1. Ni₄PtGe (P6̄m2): MACE-MPA-0 (machine-learned potential) ΔEf -0.10 eV atom⁻¹